crystal & space group & functional & remark & result \\
\hline
intermetallic YbMgGa4 & P-6m2, hexagonal & r2SCAN+SOC & The undoped crystal's own electrons and holes change the coefficient by 10 μV/K or more up to 10²¹ per cm³ at 300 K, up to 10²¹ at 600 K and up to 10²¹ at 900 K, and the second set's often at heavier doping and lower temperature too. Those values, of which some even have their sign reversed, hang on the overlap, and on giving electrons and holes the same relaxation time. r2SCAN can close a real gap. HSE06 gives these bands no gap & carrier concentration n = p in the undoped material at room temperature 1.2e+21 cm⁻³; carrier concentration n = p in the undoped material at 600 K 1.6e+21 cm⁻³; carrier concentration n = p in the undoped material at 900 K 2.1e+21 cm⁻³ \\
strontium polonide & Fm-3m, cubic & r2SCAN+SOC & - & carrier concentration n = p in the undoped material at 600 K 4.2e+14 cm⁻³; carrier concentration n = p in the undoped material at 900 K 3.9e+16 cm⁻³ \\
calcium molybdenum nitride CaMoN3 & C2/m, monoclinic & r2SCAN+SOC & The undoped crystal's own electrons and holes change the coefficient by 10 μV/K or more up to 10¹⁹ per cm³ at 900 K, and the second set's often at heavier doping and lower temperature too. Those values hang on the gap, and on giving electrons and holes the same relaxation time. r2SCAN usually makes a gap too narrow. HSE06 gives these bands a gap of 1.73 eV & carrier concentration n = p in the undoped material at 600 K 2.2e+16 cm⁻³; carrier concentration n = p in the undoped material at 900 K 1.5e+18 cm⁻³ \\
sodium gold telluride NaAuTe & P6_3/mmc, hexagonal & r2SCAN+SOC & The undoped crystal's own electrons and holes change the coefficient by 10 μV/K or more up to 10²⁰ per cm³ at 300 K, up to 10²⁰ at 600 K and up to 10²⁰ at 900 K, and the second set's often at heavier doping and lower temperature too. Those values, of which some even have their sign reversed, hang on the overlap, and on giving electrons and holes the same relaxation time. r2SCAN can close a real gap & carrier concentration n = p in the undoped material at room temperature 2.4e+19 cm⁻³; carrier concentration n = p in the undoped material at 600 K 4e+19 cm⁻³; carrier concentration n = p in the undoped material at 900 K 6e+19 cm⁻³ \\
chalcopyrite copper indium telluride & - & r2SCAN+SOC & The undoped crystal's own electrons and holes change the coefficient by 10 μV/K or more up to 10¹⁸ per cm³ at 600 K and up to 10¹⁹ at 900 K, and the second set's often at heavier doping and lower temperature too. Those values, of which some even have their sign reversed, hang on the gap, and on giving electrons and holes the same relaxation time. r2SCAN usually makes a gap too narrow. HSE06 gives these bands a gap of 0.80 eV & carrier concentration n = p in the undoped material at room temperature 5.2e+15 cm⁻³; carrier concentration n = p in the undoped material at 600 K 3.3e+17 cm⁻³; carrier concentration n = p in the undoped material at 900 K 2.2e+18 cm⁻³ \\
AgCuAl2Te4 & I-42m & r2SCAN+SOC & The undoped crystal's own electrons and holes change the coefficient by 10 μV/K or more up to 10¹⁸ per cm³ at 900 K, and the second set's often at heavier doping and lower temperature too. Those values hang on the gap, and on giving electrons and holes the same relaxation time. r2SCAN usually makes a gap too narrow. HSE06 gives these bands a gap of 1.30 eV & carrier concentration n = p in the undoped material at 600 K 2.9e+15 cm⁻³; carrier concentration n = p in the undoped material at 900 K 1.4e+17 cm⁻³ \\
intermetallic ErCuPb & P6_3mc, hexagonal & HSE & - & carrier concentration n = p in the undoped material at room temperature 5e+20 cm⁻³; carrier concentration n = p in the undoped material at 600 K 5.2e+20 cm⁻³; carrier concentration n = p in the undoped material at 900 K 5.5e+20 cm⁻³ \\
PrPdP & P63/mmc & HSE & - & carrier concentration n = p in the undoped material at room temperature 9.6e+20 cm⁻³; carrier concentration n = p in the undoped material at 600 K 1e+21 cm⁻³; carrier concentration n = p in the undoped material at 900 K 1.1e+21 cm⁻³ \\